NaAuO2 (sodium gold oxide) [P2_1/c], (100) facet / DFT (r2SCAN) / surface energy 0.8 J/m²
Y2Zr2N3 (yttrium zirconium nitride) [C2/m] / DFT (r2SCAN) / shear modulus 105 GPa / Young's modulus 259 GPa
SrIn2P2 (strontium indium phosphide) [P6_3/mmc] / G0W0 with the Wannier-Mott model (from r2SCAN) (remark: with the binding by the Wannier-Mott model) / calculated optical gap by G0W0 and the Bethe-Salpeter equation 1.11 eV / energy of the lowest direct exciton by G0W0 and the Bethe-Salpeter equation 1.11 eV
Hf5Ge3B [P63/mcm] / DFT (r2SCAN) / elongation of the equilibrium shape 1.12 / flatness of the equilibrium shape 1 / share of the equilibrium shape on its main form of face 48.1 % / mean surface energy of the equilibrium shape 1.88 J/m² / formation energy of a 5 nm particle -0.542 eV per atom / sphericity of the equilibrium shape 0.94
Ir3Zn5 intermetallic [Cmmm] / DFT (r2SCAN) / shear modulus 65 GPa / Young's modulus 175 GPa
La3AlO6 [R-3] / DFT (r2SCAN) / formation energy -3.5 eV per atom
MgTaIr2 intermetallic [I4/mmm], (112) facet / DFT (r2SCAN) / surface energy 2.0 J/m²
Ca4As2S [Fd-3m], (100) facet / r2SCAN+rVV10 (remark: may be polar) / surface energy 0.8 J/m²
Ti2SnO6 (titanium tin oxide) [P-31m], ion: O, by: vacancy, directions: 1 / a search for hops corrected in HSE06 (with a learned potential, which alone relaxed some or all structures) (remark: here with no correction for the supercell's size) / migration barrier for O by vacancies along the easiest path, by HSE06 1.32 eV
K2TiTeO6 [R3] / hybrid DFT (HSE06) / calculated band gap 4.2 eV
Ag8BiTe6 (silver bismuth telluride) [R-3] / r2SCAN+rVV10 / formation energy -0.1 eV per atom
Ti2MnPdSb2 (titanium manganese palladium antimonide) [R3m], neutral palladium vacancy defect (v_Pd), Pd-rich / DFT (r2SCAN) / formation energy 1.9 eV
ordered Mg0.2Zn0.8Te [I-4] / r2SCAN+rVV10 / bulk modulus 49 GPa
CsSiTe3 [Cc] / DFT (r2SCAN) / net magnetic moment 0.0 μB per atom
NaPb2IO6 [P2_1/c] / r2SCAN+rVV10 / formation energy -1.2 eV per atom
Si2Te [P-1], (001) facet / r2SCAN+U+rVV10 / ionization potential 4.6 eV
FeIr4 intermetallic [I4/m] / DFT (r2SCAN) / shear modulus 177 GPa / Young's modulus 449 GPa
Y4CdS2 (yttrium cadmium sulfide) [Cmcm] / DFT (r2SCAN) / net magnetic moment 0.0 μB per atom
L10 FePd [P4/mmm], (101) surface / DFT (r2SCAN) / surface energy 1.8 J/m²
Mg12Zn11GeSe24 [Pm] / HSEsol / calculated band gap with spin-orbit coupling 1.64 eV / density 4.23 g/cm³ / energy above competing phases 50 meV/atom
TbMgGa3 [Cmcm], (131) surface / DFT (r2SCAN) / surface energy 1.0 J/m²
Mo3B2 (molybdenum boride) [P4/mbm] / DFT (r2SCAN) / surface energy of the lowest termination of the easiest face at the B-rich limit 2.82 J/m² / work function of the lowest termination of the easiest face at the B-rich limit 4.69 eV
K3Au3Sb2 (potassium gold antimonide) [R-3m] / r2SCAN+rVV10 / density 6.71 g/cm³ / energy above competing phases -31 meV/atom / cohesive energy 2.98 eV/atom
Ca23Hf4MoO32 (calcium hafnium molybdenum oxide) [Cmmm] / DFT (r2SCAN) / density 4.35 g/cm³ / energy above competing phases 57 meV/atom / cohesive energy 6.09 eV/atom